Calculated properties

1. uncharged aqueous species [Ni(C₆H₆O₇)(H₂O)₃], octahedral, triplet, ligand bound by 1 alcohol OH and 2 carboxyl O, protonated at carboxyl O and coordinated alcohol O; ligand, in any protonation state: citrate: ωB97M-V/SMD//B3LYP-D4 with no outer waters net atomic charge of nickel from intrinsic atomic orbitals 1.38 e, intrinsic atomic orbital charge on the citrate ligand -1.65 e, mean q_IAO per H₂O ligand 0.09 e, maximum hydrogen IAO charge 0.434 e, atomic spin population of nickel 1.76